volume diffusion of Ni in fcc Ag by RPBE (remark: the same calculation in r2SCAN missed its lab check) → E(substitutional Ni) − E(most stable Ni state there) 0.00 eV, E(Ni_Ag + V_Ag pair) − E(most stable Ni state there) 0.64 eV, interstitial or interstitialcy Ni defect energy, with the most stable Ni state there as zero 1.74 eV
Ni diffusion along the Σ5 (210)[001] symmetric tilt grain boundary in fcc Al by DFT-PBEsol (remark: the same calculation in r2SCAN missed its lab check) → E(substitutional Ni) − E(most stable Ni state there) 0.26 eV, E(Ni_Al + V_Al pair) − E(most stable Ni state there) 0.53 eV, interstitial or interstitialcy Ni defect energy, with the most stable Ni state there as zero 0.00 eV